Computed values

α-aluminum arsenate, uniaxial [0001] strain of -1.6% by PBE → mean strain normal to the load axis 0.440 %
Ru3LaSiSb in P-6m2, uniaxial [1-100] strain of +0.8% by PBEsol → mean strain normal to the load axis -0.232 %